Computed values

Compound; Symmetry; Method; Largest atomic spin magnetic moment [Bohr magnetons]
NpTe; Pm-3m; HSE06; 4.338